Computed values

crystal & space group & system & functional & work function Φ [eV] \\
\hline
Pt$_2$B$_2$O & I4/mmm & (101) facet & GGA-PBE & 4.63 \\
LaNiBi & P4/nmm & (001) surface, no spin & r²SCAN+rVV10 & 2.58 \\
KCu2S2 & I4/mmm & (001) surface & GGA-PBE & 2.04 \\
Mg$_2$Pt & I4/mmm & (001) facet & r²SCAN & 3.03 \\
AcPt & Cmcm & (130) surface & GGA-PBE & 2.84 \\
La$_2$AuO$_2$ & I4/mmm & (001) facet & r²SCAN+rVV10 & 3.51 \\
RaYbSbH & P4/nmm & (001) facet & r²SCAN+rVV10 & 1.71 \\
ScZr$_2$Po$_4$Te$_2$ & C2/m & (001) facet & r²SCAN+rVV10 & 5.23 \\
Sr$_2$Pd$_6$Tl & C2/m & (001) facet & r²SCAN & 3.31 \\
CsPdTe & P21/c & (101) surface & r²SCAN+rVV10 & 3.03 \\
Ba2Pt & Fm-3m & (331) surface & GGA-PBE & 2.32 \\
TiPdPb & F$\bar{4}$3m & (210) facet & r²SCAN+rVV10 & 4.32 \\